We ran r2SCAN on Ni6ZnGa8 [R-3, #148] and found that its adsorption energy of H by r2SCAN is -0.49 eV and its adsorption energy of CO by r2SCAN is -1.532 eV.
When Ca2IrO4(10-10) [P-62m, #189] is calculated with r2SCAN, the adsorption energy of H by r2SCAN is -1.35 eV.
We ran r2SCAN on LuTiSi(001) [P4/nmm, #129] and found that its adsorption energy of H by r2SCAN is -0.35 eV, its adsorption energy of S by r2SCAN is -3.08 eV and its adsorption energy of H less that of S by r2SCAN is 2.74 eV.
When Al2BiSb [I-42d] is calculated with r2SCAN, the adsorption energy of H by r2SCAN is 0.41 eV, the adsorption energy of S by r2SCAN is -0.63 eV and the adsorption energy of H less that of S by r2SCAN is 1.04 eV.